Simulation summary

hybrid DFT (HSE06) gives triclinic SrLiAuGeS2Se2 [P1] (remark: doubtful: the cell and its end members may not have kept one structure) an enthalpy of mixing ΔH_mix from the C2 end members SrLi2GeS2Se2 and SrAu2GeS2Se2 of 27.38 meV/atom.